Within r²SCAN+rVV10, the band of the antisymmetric Sn-C stretch of CH3 bonded to Sn (one mode per cell) at the reacting site after the step O-SnMe3* + H2O → O-SnMe2(OH)* + CH4 (earlier: SnMe4 binds at O-H and loses Me as CH4) on amorphous InGaZnO<sub>4</sub> with 6.9 OH/nm² (cell area 1.2 nm²) (remark: not checked against measurements; one small patch, and a learned potential made the glass; the product may have lower forms) is found to have a surface-normal component of the infrared intensity per cell of 1.6 km/mol.

Within LAK on r²SCAN+rVV10 geometries, HfS<sub>2</sub> (P-3m1) with 11.1% of the Hf sites occupied by V (1.7×10²¹ cm⁻³) (layered bulk, periodic dopants (q = 0), undoped r2SCAN+rVV10 cell, w/o SOC) (remark: not checked against measurements; one dopant per cell can't show mixed charge states) is found to have a number of free charge carriers in the host bands per impurity atom of 0.00.

Within RPBE//rev-vdW-DF2, SiCl3 adsorbed on Si-terminated Mo3Si(110) precovered with 4.4 Cl per nm² (1.35 nm² cell) (remark: the same calculation in rev-vdW-DF2 missed its lab check on clean surfaces) is found to have an E<sub>form</sub> (ref. HCl(g), SiH<sub>4</sub>(g), H<sub>2</sub>(g)) of -2.46 eV and a ΔE<sub>ads</sub> relative to the clean surface (positive = weaker adsorption) of 0.11 eV.

A Zn atom (bonded to 4 O; 3.40 Å from the defect) at an O vacancy (charge 0; the missing O was bonded to 2 Ga and 1 Zn; nearest metals Ga at 1.6 Å, Ga at 1.8 Å, Zn at 2.5 Å, Zn at 3.0 Å and Zn at 3.4 Å) in a-Ga-Zn-O (cation ratio Ga:Zn = 1:5) was studied in LAK on r²SCAN geometries (remark: such values missed their lab check; a learned potential made the glass), where its ⁶⁷Zn quadrupole coupling constant (C_Q) equals 26.2 MHz.

Within HSE06, the vacancy-Ge pair (V<sub>N</sub>–Ge<sub>Al</sub>) in AlN (charge +1, spin 1/2, about Cs symmetry, nucleus: N with 4 Al at 1.86 to 1.90 Å, 4.77 Å from the atom with the most spin, mean of 2 alike) is found to have a nitrogen-14 hyperfine interaction tensor eigenvalue closest to zero of 11.6 MHz, a ¹⁴N A-tensor eigenvalue of intermediate magnitude of 11.7 MHz, a principal ¹⁴N hyperfine coupling constant of largest magnitude of 18.0 MHz and a core spin-polarisation contribution to the ¹⁴N Fermi contact term of -1.82 MHz.

Within PBEsol, a single W adatom on Ru(0001) with Mo in a quarter of its top layer (remark: the same calculation in r2SCAN+rVV10 missed its lab check on metal adatoms; the added element's arrangement is assumed) is found to have an adatom binding energy relative to the free atom (negative = bound) of -7.834 eV.

Within RPBE on rescaled r²SCAN geometries, a free-standing [001] NW (diameter 0.44 nm) of Al<sub>3</sub>Hf (#139) (D022, Al<sub>6</sub>Hf<sub>2</sub> per repeat unit, i.e. 8 atoms) (remark: this method missed its lab check on elements' work functions; partly reconstructed from the ideal cut) is found to have a work function of 4.04 eV.

The reaction Ge-O-H* + Sn(NMe2)4 → Ge-O-Sn(NMe2)3* + HNMe2 (next cycle's ligand exchange; following O-H* + GeCl4 → O-GeCl3* + HCl and then O-GeCl3* + H2O → O-GeCl2(OH)* + HCl and then O-GeCl2(OH)* + H2O → O-GeCl(OH)2* + HCl and then O-GeCl(OH)2* + H2O → O-Ge(OH)3* + HCl; the grafted Ge is bonded to one O of the surface) on α-cristobalite SiO<sub>2</sub>(101) surface with 4.9 single silanol groups/nm² (1.63 nm² supercell) was studied in HSE06-D3(BJ)//r²SCAN+rVV10 with a ωB97M-V cluster correction (remark: not checked against measurements), where its pre-reaction adsorption energy (negative = energetically favorable) equals -1.58 eV, its reaction energy after byproduct desorption, relative to the separated reactants equals -1.16 eV, its ΔE<sub>rxn</sub> from separated reactants to products still adsorbed on the surface equals -1.94 eV and its desorption energy of the gas-phase product equals 0.77 eV.

The S-F pair (S<sub>O</sub>–F<sub>O</sub>) in monoclinic HfO<sub>2</sub> (#14) (charge 0, spin 1/2, on the O site with 3 Hf at a mean 2.08 Å and the O site with 3 Hf at a mean 2.08 Å, about C1 symmetry, nucleus: Hf with 7 O at 2.04 to 2.27 Å, 5.61 Å from the atom with the most spin) was studied in r²SCAN on HSE06 geometries (remark: this charge is never the stable one), where its site spin magnetisation (Voronoi-cell integration) equals 0.007 electrons.

Within HISS, a Si DB (N_3 back-bonds) with added Br near the SiO<sub>2</sub>/Si<sub>3</sub>N<sub>4</sub> interface (z = 6.8 Å into amorphous Si<sub>3</sub>N<sub>4</sub>, with z = 0 at interface 1) (remark: one site in one model; a metastable level in HSE06; a lower structure may be missing; the passivant doesn't stay bonded at the defect; the defect moves or rebonds away from this site; a nearby site is lower; a lower state of another sort isn't counted; its rebonding leaves an atom further out short of a bond; the same calculation in HSE06 missed its lab check) is found to have a (+2/+1) charge transition level above the VBM of amorphous Si<sub>3</sub>N<sub>4</sub> of 1.77 eV.

SiH<sub>3</sub>Cl* dissociation to SiH<sub>2</sub>Cl* and H* on the Ni/Si-terminated NiSi(111) surface at a preadsorbed Ni coverage of 7.8 nm⁻² (surface cell area 1.16 nm²) was studied in RPBE//rev-vdW-DF2 (remark: an adsorbed state may be short-lived; the saddle is mainly another motion than the bond's breaking), where its transition-state energy relative to the separately adsorbed products equals 0.96 eV.

the reaction CH<sub>2</sub>CH* → CH<sub>2</sub>* + CH* on Mo/Si-terminated tetragonal MoSi<sub>2</sub>(110) was studied in optB88-vdW//rev-vdW-DF2 (remark: the same calculation in rev-vdW-DF2 missed its lab check), where its forward activation barrier from the adsorbed reactant equals 0.91 eV.

Within r²SCAN+rVV10//rev-vdW-DF2, the dissociation of adsorbed Hf(N(CH<sub>3</sub>)<sub>2</sub>)3(Cp) into adsorbed Hf(N(CH<sub>3</sub>)<sub>2</sub>)3 and adsorbed Cp on Hf/N-terminated HfN(100) (remark: the same calculation in rev-vdW-DF2 missed its lab check; a much lower path may exist; only an estimate, as no saddle converged) is found to have a forward activation barrier from the adsorbed reactant of 1.35 eV and an apparent activation energy relative to the gas-phase reactant of -1.65 eV.

Within LAK with a full core hole on r²SCAN geometries, the O atom (of those within 4 Å) whose 1s level changes most at an O vacancy (charge 0) in amorphous Ga-Zn oxide (Ga:Zn = 2:1) (remark: such values missed their lab check; a learned potential made the glass; some sites include a lasting rearrangement of the glass) is found to have an O K-edge XAS onset shift vs. the same atom without the defect (mean of the 11 sites with 2 Ga and 1 Zn nearest neighbors) of -0.31 eV, an O K-edge NEXAFS onset shift from the defect-free reference at the same atom, averaged over 13 sites with 3 Ga nearest neighbors of -0.46 eV, an O K-edge XAS onset shift vs. the same atom without the defect (mean of the 3 sites with 1 Ga and 3 Zn nearest neighbors) of -0.15 eV, a change in centroid energy of an atom's O K-edge absorption on introducing the defect, average of 32 sites of 0.03 eV, an O K-edge XANES centroid shift vs. the same atom without the defect (min of 32 sites) of -0.34 eV and a change in centroid energy of an atom's O K-edge absorption on introducing the defect, highest of 32 sites of 0.38 eV.

the reaction Rh(hfac)(CO)2* → Rh(CF3C(O)CC(CF3)O)(CO)2* + H* on Rh(211) precovered with 10.1 H per nm² (1.78 nm² cell, hfac: hexafluoroacetylacetonate) was studied in rev-vdW-DF2 (remark: the barrier may be far too high, as the path may not begin at the reactant's lowest pose), where its stretched C-H bond length in the TS geometry (bond breaking) equals 1.71 Å, its magnitude of the TS imaginary frequency with the slab atoms held fixed equals 642 1/cm, its total net Bader charge of the adsorbed species in the TS geometry equals -0.75 e and its ΔZPE‡ (forward) equals -0.15 eV.

Within HSE06, Al substituting for Si near the SiO<sub>2</sub>/Al<sub>0.25</sub>Ga<sub>0.75</sub>N interfaces on both polar faces (amorphous SiO<sub>2</sub> on Al<sub>0.25</sub>Ga<sub>0.75</sub>N(0001) (metal polarity), interface 1, 1.7 Å into the SiO<sub>2</sub>, O coordination 4) (remark: one site in one model; this method missed its lab check) is found to have a vertical CTL from q = 0 to q = -1 with respect to the Al<sub>0.25</sub>Ga<sub>0.75</sub>N VBM of 2.20 eV, an ionic relaxation energy in charge state -1 after a vertical transition from charge state 0 of 1.26 eV, a vertical CTL from q = -1 to q = 0 with respect to the Al<sub>0.25</sub>Ga<sub>0.75</sub>N VBM of 0.09 eV, an ionic relaxation energy in charge state 0 after a vertical transition from charge state -1 of 0.85 eV and a mass-weighted structural difference between the equilibrium geometries in charge states 0 and -1 of 4.4 amu^½ Å.

the reaction Ni(CO)4* → Ni(CO)3* + CO* on Ni-terminated δ-Ni2Si(100) (axes b < a < c) precovered with 3.8 CO per nm² (surface cell area 1.05 nm²) was studied in harmonic transition-state theory on rev-vdW-DF2 (remark: this method missed its lab check on clean surfaces' barriers; the layer rearranges into a higher form than its reference, and a lower one may exist; it may split as it lands; only an estimate, as no saddle converged; may be too fast, as any rise to the separated fragments isn't counted), where its lg(k<sub>fwd</sub>/s⁻¹) at 200 °C equals 11.8, its lg(k<sub>fwd</sub>/s⁻¹) at 300 °C equals 12.0 and its lg(k<sub>fwd</sub>/s⁻¹) at 400 °C equals 12.0.

Within r²SCAN+rVV10, anatase TiO2 with 1 Y for Ti and 1 P for Ti in 16 formula units (lowest arrangement found, stress-free, space group Pm) (remark: not checked against measurements) is found to have a maximum displacement of oxygen atoms from their ideal sites of 0.64 Å.

Within HSE06, Al in an interstitial position in rhombohedral Bi<sub>2</sub>Se<sub>3</sub> (#166) (remark: a further charge may be stable; a lower state may be missing; this method missed its lab check) is found to have a highest stable charge state of 3 e and a q<sub>min</sub> (lowest stable charge state) of 0.00 e.

the amorphous phase of Ru<sub>30</sub>Ta<sub>45</sub>C<sub>25</sub> (melt-quench model) was studied in PBEsol (remark: a learned potential made the glass), where its total DOS per atom at the Fermi energy equals 0.56 states/(eV atom).

Within HSE06-D3(BJ)//r²SCAN+rVV10, the reaction OH* + HCOOH → O2CH* + H2O (surface group's replacement) on anatase TiO<sub>2</sub>(001) ALD starting surface with 4.7 terminal hydroxyls (OH) per nm² (1.28 nm² surface cell) (remark: not checked against measurements) is found to have a ΔE<sub>ads</sub> before reaction (negative if bound) of -0.88 eV, a net reaction energy including product desorption, from separated reactants to separated products of 0.11 eV, a reaction energy to the adsorbed product state, referenced to the separated reactants, before desorption of -0.53 eV and a desorption energy of the gaseous product of 0.64 eV.

Within HSE06, an O vacancy with added N near the interface of amorphous HfO2 on amorphous In2O3 (5.4 Å into the amorphous HfO2 from interface 1) (remark: one site in one model; the passivant doesn't stay bonded at the defect; the defect moves or rebonds away from this site; a nearby site is lower; a lower state of another sort isn't counted; includes a wider rearrangement of the stack; an unsure charge correction; this method missed its lab check) is found to have a (+5/+4) charge transition level above the VBM of amorphous In<sub>2</sub>O<sub>3</sub> of 1.58 eV.

Within r²SCAN ΔSCF on r²SCAN+rVV10 geometries, an N atom (in C8H24N4Ta; bonded to 2 C and Ta; one of 2 alike) of reacted Ta(NMe2)5 (split into C8H24N4Ta (on Al and O) and C2H6N (on Al)) on Al<sub>2</sub>O<sub>3</sub>(0001) (α phase, clean surface) (adsorbed at an areal density of 0.73/nm²) (remark: not checked against measurements; other products may be lower) is found to have a core-level N 1s binding-energy shift relative to N bonded to 2 C and Ta in gaseous Ta(NMe2)5, a mean over 5 such atoms of 0.96 eV, an initial-state effect on the N 1s CLBE shift, referenced to N bonded to 2 C and Ta in Ta(NMe2)5 vapor, mean over 5 such atoms of 1.85 eV and a final-state effect in the N 1s core-level binding energy shift with respect to N coordinated to 2 C and Ta in gas-phase PDMAT, averaged over 5 such atoms of -0.89 eV.

an interfacial N dangling bond backed by three Ga, with F added, in Al<sub>2</sub>O<sub>3</sub>/Al<sub>0.25</sub>Ga<sub>0.75</sub>N(0001) (at a depth of 1.2 Å in Al<sub>0.25</sub>Ga<sub>0.75</sub>N, measured from interface 2 between its N face (000-1) and Al<sub>2</sub>O<sub>3</sub>) was studied in HSE06 (remark: one site in one model; the site was built around H, so may be tight; a lower structure may be missing; the passivant doesn't stay bonded at the defect; the defect moves or rebonds away from this site; its depth differs with its charge; not checked against measurements), where its F trapping energy relative to the F interstitial 5.1 Å into Al<sub>0.25</sub>Ga<sub>0.75</sub>N (positive = bound), E<sub>F</sub> at the gap center of Al<sub>0.25</sub>Ga<sub>0.75</sub>N equals 2.27 eV and its energy gained by moving F from an interstitial site 5.1 Å into Al<sub>0.25</sub>Ga<sub>0.75</sub>N to the bound site, E<sub>F</sub> at the conduction-band edge of Al<sub>0.25</sub>Ga<sub>0.75</sub>N equals 2.19 eV.